According to transition-state theory on rev-vdW-DF2//r²SCAN+rVV10, HfCl4 adsorbed on a full inhibitor layer of 1-octanethiol (bound by OctSH → C8H17S* + ½ H2; 6.1 per nm²) on clean (111) facet of Cu (1.48 nm² periodic slab, gas held at 10 Pa) (remark: not checked against measurements; with estimated vibrations) has a log10(θ) at adsorption-desorption equilibrium for the intact molecule, 250 °C, reactions ignored of -10.7.
According to r²SCAN+rVV10//rev-vdW-DF2, the reaction Mo((CH3)3CN)2(N(CH3)2)* → Mo((CH3)3CN)(N(CH3)2)* + (CH3)3CN* on Si-terminated hexagonal MoSi2(10-11) (remark: the same calculation in rev-vdW-DF2 missed its lab check) has a forward activation barrier from the adsorbed reactant of 0.51 eV.
At the PBEsol ΔSCF on r²SCAN geometries level, Al replacing Ti next to a missing O atom in anatase titania (charge +1, atom: Ti with 5 O at 1.84 to 1.94 Å, 2.1 Å from the defect) (remark: such values missed their lab check, which had only other elements; HSE06 may give another structure) shows a Ti 2p BE shift vs. pristine crystal of -0.22 eV.
According to HSE06 (relaxed in HSE06) + transition-state theory with r²SCAN prefactors, hydrogen interstitial (H_i) in a-In-Ga-Zn-O with In:Ga:Zn = 1:1:4 (156-atom supercell, sample 4) (remark: a learned potential made the glass; the activation energy is too high, to judge by measurements) has a log₁₀(D / cm² s⁻¹) in charge state +1 at 100 °C of -15.3, a log₁₀(D / cm² s⁻¹) in charge state +1 at 200 °C of -12.3, a log₁₀(D / cm² s⁻¹) in charge state +1 at 300 °C of -10.4 and a log₁₀(D / cm² s⁻¹) in charge state +1 at 400 °C of -9.1.